Computed values

WMoS₃Te (Cm), sheet, 2 layers / LDA (remark: doubtful) / conduction band minimum below the vacuum level: 5.63 eV
Sr₂AlGeP (P2₁/m), (010) face, 12.7 Å film / HSE06 / conduction band minimum below the vacuum level: 2.82 eV
InGaAl₂P₂Sb₂ (Cm), (010) face, 10.4 Å film / r²SCAN / conduction band minimum below the vacuum level: 3.80 eV
KGeNO (Pca2₁), (100) face, 14.4 Å film / PBEsol / conduction band minimum below the vacuum level: 2.47 eV